At the transition-state theory on PBEsol with r2SCAN+rVV10's prefactor level, a single Ru adatom on Si-substituted Ta(110) (Si in 1/4 of the top layer) (remark: not checked against measurements; the added element's arrangement is assumed) shows a rate per path of hopping in the easiest direction (25 °C) of 7.2e-14 s⁻¹, a rate per path of hopping in the easiest direction (100 °C) of 1.1e-08 s⁻¹, a rate per path of hopping in the easiest direction (250 °C) of 0.0086 s⁻¹ and a rate per path of hopping in the easiest direction (400 °C) of 16 s⁻¹.

According to HSE06, Y,F-codoped polar orthorhombic HfO₂ (Pca2₁) with Y on 12.5% of cation sites and F on 6.25% of anion sites (unstressed, one Hf₂₈Y₄O₆₀F₄ special quasi-random structure, single-domain, long axis labelled 1, positive 3 along the polarization relative to the fluorite parent phase) (remark: not checked against measurements) has an elastic constant C44 of 89 GPa, an elastic constant C55 of 84 GPa and an elastic constant C66 of 120 GPa.

At the harmonic transition-state theory on rev-vdW-DF2 level, the reaction Ru(cyclo[C(CHCH3)CHCHCHCH])(EtCp)* → Ru(EtCp)* + cyclo[C(CHCH3)CHCHCHCH]* on Al-terminated RuAl(100) (remark: this method missed its lab check on barriers; a bond is so stretched that an adsorbate may be little more than its pieces) shows a log10 of the forward rate constant in s⁻¹ (200 °C) of 11.4, a log10 of the forward rate constant in s⁻¹ (300 °C) of 11.6 and a log10 of the forward rate constant in s⁻¹ (400 °C) of 11.7.

At the HSE06 level, Cl on Si's site in diamond cubic Si (space group Fd-3m) (net spin 0 μB at charge +1 and 1 μB at charge 0) (remark: the spin is unsure; may be a broken-symmetry spin state; such values missed their lab check) shows a relaxation energy (charge +1, from the geometry of charge 0) of 0.17 eV, a Huang Rhys factor (charge +1, from the geometry of charge 0) of 9.3, an effective phonon energy (charge +1, along the +1/0 configuration coordinate) of 18 meV, a relaxation energy (charge 0, from the geometry of charge +1) of 0.10 eV, a Huang Rhys factor (charge 0, from the geometry of charge +1) of 5.4 and an effective phonon energy (charge 0, along the +1/0 configuration coordinate) of 18 meV.

At the r2SCAN+rVV10 level, antipolar orthorhombic (Pbca) Hf0.5Zr0.5O2 with Gd on 3.12% of the cation sites and Ta on 3.12% of the cation sites (stress-free, one quasi-random Hf15Zr15GdTaO64 cell) (remark: not checked against measurements) shows a shortest edge of the pseudocubic cell of 5.019 Å, a middle edge of the pseudocubic cell of 5.073 Å and a longest edge of the pseudocubic cell of 5.244 Å.

At the r2SCAN on r2SCAN+rVV10 geometries level, an O atom (bonded to C, and to 2 Rh of the surface) of intact adsorbed acetone on bare Rh(111) surface (coverage = 1.01/nm2) shows a Bader charge of O (ground state) of -0.99 e, a Bader charge of O (with the core hole, counting its charge) of -0.70 e and an adsorbate's gain of Bader electrons with the core hole (which overstates the charge transfer) of 0.76.

At the ωB97M-V//ωB97X-D3(BJ) level, the gas-phase dissociation MoO2HCl⁺ (rearranged) → Mo(O)HCl⁺ (rearranged) + O (remark: not checked against measurements; unsure, as CCSD(T) disagrees) shows a dissociation energy at 0 K of 5.76 eV.

At the r2SCAN-D4//ωB97X-D3(BJ) level, the exchange reaction MoO₂Cl₂(g) + AlH(CH₃)₂(g) → MoH(O)₂Cl(g) + Al(CH₃)₂Cl(g) (remark: not checked against measurements; the saddle lies below the separated products) shows an activation enthalpy at 298 K (from separated reactants, singlet path) of -78.8 kJ/mol.

According to r²SCAN, an O atom (bonded to 1 Ga and 2 Zn; 2.74 Å from the defect) at interstitial H (charge -1; as H on metal; nearest metals Ga at 1.6 Å, Zn at 2.4 Å, Ga at 3.3 Å, Zn at 3.4 Å and Zn at 3.5 Å) in amorphous InGaZnO4 of low density (4.75 g/cm³) (remark: such values missed their lab check; a learned potential made the glass; usually not the lowest form at this charge) has a quadrupole coupling C_Q of ¹⁷O of 5.58 MHz and a field-gradient asymmetry η of 0.63.

According to transition-state theory on r2SCAN+rVV10, RuO4 adsorbed on a full inhibitor layer of CF3COOH (bound by CF3COOH + NH2* → C2O2F3* + NH3; 3.4 per nm²) on amorphous Si3N4 with 4.3 NH2 and 4.3 NH per nm² (1.16 nm² cell) (remark: not checked against measurements; one patch of a glass that a learned potential made; the slab has a lower form; with estimated vibrations) has a Arrhenius activation energy of molecular desorption (250 °C) of 0.50 eV, a log10 of the prefactor of molecular desorption in s⁻¹ (250 °C) of 15.4, a log10 of the rate constant of molecular desorption in s⁻¹ (150 °C) of 9.4, a log10 of the rate constant of molecular desorption in s⁻¹ (250 °C) of 10.6 and a log10 of the rate constant of molecular desorption in s⁻¹ (350 °C) of 11.4.

According to HSE06 on r2SCAN geometries, an O atom (bonded to 2 In and 1 Ga; 2.67 Å from the defect) at interstitial H (charge -1; as H on metal; nearest metals In at 1.8 Å, In at 1.9 Å, Ga at 3.1 Å, Ga at 3.3 Å and In at 3.3 Å) in a-In–Ga–Zn–O with cation ratio In:Ga:Zn = 10:1:1 (remark: such values missed their lab check; a learned potential made the glass; usually not the lowest form at this charge; includes a lasting rearrangement of the glass) has a quadrupole coupling C_Q of ¹⁷O of 4.76 MHz.

At the r2SCAN (VASP) level, Si on Sb's site at the intrinsic stacking fault on (111) in AlSb (space group F-43m) (charge -1, relative to its site in the bulk on the polar fault's lower-energy side) (remark: not checked against measurements; uncertain by about 0.005 eV from the potential step across the fault) shows a site energy (0.5 Å from the fault's middle towards the anion face, in hexagonal stacking) of 0.040 eV, a site energy (3.1 Å from the fault's middle towards the cation face, in hexagonal stacking) of 0.030 eV, a site energy (4.0 Å from the fault's middle towards the anion face, in cubic stacking) of 0.012 eV and a site energy (11.2 Å from the fault's middle towards the anion face, in cubic stacking) of 0.000 eV.

According to transition-state theory on r2SCAN+rVV10, the reaction Ru(dmbd)(CO)3 → C9H9O3Ru* + H* (by C-H scission; Ru(dmbd)(CO)3 = tricarbonyl(2,3-dimethylbutadiene)ruthenium) on amorphous MoO3 with 4.1 OH per nm² (a model of molybdenum's native oxide) (1.46 nm² cell, gas at 10 Pa) (remark: this method missed its lab check on sticking probabilities; an electron probably moves on adsorption; from a constrained structure, not a true saddle; one patch of a glass that a learned potential made; with estimated vibrations) has a log10 of the prefactor of the reaction from the adsorbed state in s⁻¹ (250 °C) of 13.5 and a log10 of the rate constant of the reaction from the adsorbed state in s⁻¹ (250 °C) of 0.3.

According to PBEsol ΔSCF on HSE06 geometries, a Si atom (bonded to 4 O at 1.61 to 1.65 Å; 4.7 Å from the defect's centre; 4.1 Å into the amorphous SiO2 from the interface) at a Si dangling bond (backed by three O) (charge 0; spin moment 1 μB; 3.5 Å into the amorphous SiO2 from the interface) in a stack of SiO₂-covered Si(110) (model #2) (remark: atoms' shifts narrowly missed their lab check; one small model of the interface; the mean of any spin-split line; the frozen core made Si's shifts 12% too large in test molecules) has a core-level Si 2p binding-energy shift (relative to the same atom without the defect) of 0.00 eV.

At the transition-state theory on rev-vdW-DF2//r2SCAN+rVV10 (no better than guessing on published processes) level, the initial uptake of bis(2,4-dimethylpentadienyl)ruthenium after the inhibitor acetylacetone (enol) (100 Pa; a layer with a one-molecule gap in each cell wherever it stays) on bare Ru(0001) vs. a-SiO₂ (4.1 OH/nm²) (precursor pressure of 10 Pa) (remark: this method missed its lab check on sticking probabilities; first steps on ideal surfaces, not a film's selectivity; one patch of a glass that a learned potential made; the slab has a lower form; this approach missed its lab check on selectivity; uptake on Ru(0001) may be too high; uptake on SiO2 is rough) shows a log10 of the uptake rate on Ru(0001) over that on SiO2 (150 °C) of 6.2, a log10 of the uptake rate on Ru(0001) over that on SiO2 (250 °C) of 4.4 and a log10 of the uptake rate on Ru(0001) over that on SiO2 (350 °C) of 3.5.

At the HSE06 level, Re_Ga in GaN (charge-state-specific ground-state geometry) (remark: not checked against measurements) shows a change in formation energy at a hydrostatic volume change of -1.5% (charge +1, Fermi level at the valence band top) of 78 meV, a change in formation energy at a hydrostatic volume change of +1.5% (charge +1, Fermi level at the valence band top) of -74 meV, a change in formation energy at -2% biaxial strain in the (001) plane (charge +1, Fermi level at the valence band top) of 294 meV, a change in formation energy at +2% biaxial strain in the (001) plane (charge +1, Fermi level at the valence band top) of -145 meV, a change in formation energy at -1% strain under uniaxial stress along [100] in the most favourable orientation (charge +1, Fermi level at the valence band top) of 79 meV and a change in formation energy at +1% strain under uniaxial stress along [100] in the most favourable orientation (charge +1, Fermi level at the valence band top) of -22 meV.